Pb₅S₄Se(112̄0) surface (R3̄m, no. 166), film thickness 8.4 Å; DFT-PBEsol; mean NN distance: 2.740 Å; film thickness measured between the outermost atomic centers: 6.330 Å; minimum atomic pair distance r_min: 2.720 Å
beta-PtI₂(001) surface (P2₁/c, no. 14), film thickness 6.8 Å; DFT-PBEsol; mean NN distance: 2.607 Å; film thickness measured between the outermost atomic centers: 7.095 Å; minimum atomic pair distance r_min: 2.579 Å
TiMoAl6 (C2/m), (010) surface, 7.6 Å film; DFT-PBE; mean NN distance: 2.664 Å; film thickness measured between the outermost atomic centers: 5.824 Å; minimum atomic pair distance r_min: 2.561 Å
PbCdTe2 (P63mc), sheet, 2 layers; rVV10; mean NN distance: 2.930 Å; thickness d from the bottommost to the topmost atom: 14.26 Å; avg. interlayer spacing: 8.567 Å
Sc₃InN₄(100) surface (I4/mmm, no. 139), film thickness 4.5 Å; DFT (r2SCAN); mean NN distance: 2.170 Å; film thickness measured between the outermost atomic centers: 2.499 Å; minimum atomic pair distance r_min: 2.122 Å
Au (Fm-3m), (110) surface, 7.2 Å film; DFT-PBEsol; mean NN distance: 2.806 Å; film thickness measured between the outermost atomic centers: 5.607 Å; minimum atomic pair distance r_min: 2.803 Å
Ni₂GeSi(100) surface (P2₁, no. 4), film thickness 13.7 Å; DFT-PBEsol; mean NN distance: 2.339 Å; film thickness measured between the outermost atomic centers: 12.60 Å; minimum atomic pair distance r_min: 2.241 Å
W₂Se₃S (Cm, no. 8), ultrathin sheet, 2 monolayers; PBE+D3(BJ); mean NN distance: 2.473 Å; thickness d from the bottommost to the topmost atom: 9.774 Å; avg. interlayer spacing: 6.351 Å
Zr₄S₄TeSe₃, ultrathin sheet; DFT-PBE; mean NN distance: 2.625 Å; thickness d from the bottommost to the topmost atom: 3.315 Å; unit-cell parameter a: 7.517 Å; mean Se–neighbor distance (3 nearest neighbors): 2.710 Å; mean Te–neighbor distance (3 nearest neighbors): 2.929 Å
cubic CdF₂(110) surface, film thickness 9.7 Å; DFT-PBE; mean NN distance: 2.330 Å; film thickness measured between the outermost atomic centers: 7.825 Å; minimum atomic pair distance r_min: 2.288 Å
B20 NiSi (P213), (001) surface, 9.0 Å film; DFT-PBE; mean NN distance: 2.332 Å; film thickness measured between the outermost atomic centers: 7.722 Å; minimum atomic pair distance r_min: 2.279 Å
orthorhombic ZnGeN₂(100) surface, film thickness 5.4 Å; DFT-PBEsol; mean NN distance: 1.802 Å; film thickness measured between the outermost atomic centers: 3.864 Å; minimum atomic pair distance r_min: 1.763 Å
TiN(110) surface, film thickness 5.9 Å; DFT-PBEsol; mean NN distance: 2.002 Å; film thickness measured between the outermost atomic centers: 4.404 Å; minimum atomic pair distance r_min: 1.966 Å
CoPdSi₂(100) surface (P2₁, no. 4), film thickness 9.2 Å; DFT-PBEsol; mean NN distance: 2.354 Å; film thickness measured between the outermost atomic centers: 7.617 Å; minimum atomic pair distance r_min: 2.284 Å
Bi2BrCl2I3, sheet; DFT-PBE; mean NN distance: 2.895 Å; thickness d from the bottommost to the topmost atom: 3.861 Å; unit-cell parameter a: 7.453 Å; lattice constant b: 7.508 Å; mean Br–neighbor distance (2 nearest neighbors): 2.916 Å; mean Cl–neighbor distance (2 nearest neighbors): 2.777 Å
FeBi₂Se₄ (R3̄m, no. 166), ultrathin sheet, 2 monolayers; rev-vdW-DF2; mean NN distance: 2.768 Å; thickness d from the bottommost to the topmost atom: 22.85 Å; avg. interlayer spacing: 12.81 Å
PtSeTe(112̄0) surface (P3m1, no. 156), film thickness 9.8 Å; DFT-PBEsol; mean NN distance: 2.496 Å; film thickness measured between the outermost atomic centers: 7.507 Å; minimum atomic pair distance r_min: 2.429 Å
ZrGeO4 (Cmmm), (010) surface, 6.7 Å film; DFT-PBEsol; mean NN distance: 1.912 Å; film thickness measured between the outermost atomic centers: 6.125 Å; minimum atomic pair distance r_min: 1.840 Å
Ti₃Nb₃Bi₂(101̄0) surface (R32, no. 155), film thickness 8.7 Å; DFT-PBEsol; mean NN distance: 2.694 Å; film thickness measured between the outermost atomic centers: 7.022 Å; minimum atomic pair distance r_min: 2.591 Å
NbWMo (Fmm2), (010) surface, 6.8 Å film; DFT-PBEsol; mean NN distance: 2.709 Å; film thickness measured between the outermost atomic centers: 4.593 Å; minimum atomic pair distance r_min: 2.672 Å
Mo (Im-3m), (111) surface, 4.6 Å film; DFT-PBE; mean NN distance: 2.469 Å; film thickness measured between the outermost atomic centers: 3.119 Å; minimum atomic pair distance r_min: 2.407 Å
Al2PAs (Cm), (010) surface, 9.9 Å film; DFT-PBE; mean NN distance: 2.388 Å; film thickness measured between the outermost atomic centers: 8.501 Å; minimum atomic pair distance r_min: 2.334 Å
AuGaTe2 (P3m1), (11-20) surface, 6.6 Å film; DFT (LDA); mean NN distance: 2.623 Å; film thickness measured between the outermost atomic centers: 5.115 Å; minimum atomic pair distance r_min: 2.558 Å
Co₂PBr(112̄0) surface (P6̄m2, no. 187), film thickness 8.1 Å; DFT-PBE; mean NN distance: 2.228 Å; film thickness measured between the outermost atomic centers: 8.156 Å; minimum atomic pair distance r_min: 2.142 Å
MnFeCo(100) surface (Fmm2, no. 42), film thickness 6.8 Å; DFT-PBEsol; mean NN distance: 2.361 Å; film thickness measured between the outermost atomic centers: 5.858 Å; minimum atomic pair distance r_min: 2.291 Å
Pb₂TeSe, ultrathin sheet; DFT-PBEsol; mean NN distance: 2.895 Å; thickness d from the bottommost to the topmost atom: 3.517 Å; unit-cell parameter a: 6.275 Å; lattice constant b: 6.298 Å; mean Se–neighbor distance (5 nearest neighbors): 3.072 Å; mean Te–neighbor distance (5 nearest neighbors): 3.144 Å
CdSe, (110) thin film, ≈8 Å thick, Se → S substitution at the outermost Se sites; DFT-PBEsol; mean NN distance: 2.573 Å; thickness d from the bottommost to the topmost atom: 5.938 Å; distance from a substituent to the closest unsubstituted atom of the slab: 2.529 Å
PdTe₂(101̄0) surface (P3̄m1, no. 164), film thickness 10.6 Å; DFT-PBE; mean NN distance: 2.671 Å; film thickness measured between the outermost atomic centers: 9.271 Å; minimum atomic pair distance r_min: 2.668 Å
LiFeP (P4/nmm), (100) surface, 3.7 Å film; DFT-PBEsol (remark: doubtful); mean NN distance: 2.265 Å; film thickness measured between the outermost atomic centers: 1.941 Å; minimum atomic pair distance r_min: 2.126 Å
CoPtGeSi(001) surface (P2₁, no. 4), film thickness 16.5 Å; DFT-PBEsol; mean NN distance: 2.357 Å; film thickness measured between the outermost atomic centers: 14.56 Å; minimum atomic pair distance r_min: 2.291 Å
ScInN₂(110) surface (P4/mmm, no. 123), film thickness 9.2 Å; DFT-PBE; mean NN distance: 2.232 Å; film thickness measured between the outermost atomic centers: 7.013 Å; minimum atomic pair distance r_min: 2.151 Å
CoNiSi₂(001) surface (P2₁, no. 4), film thickness 8.8 Å; DFT-PBEsol; mean NN distance: 2.289 Å; film thickness measured between the outermost atomic centers: 7.359 Å; minimum atomic pair distance r_min: 2.262 Å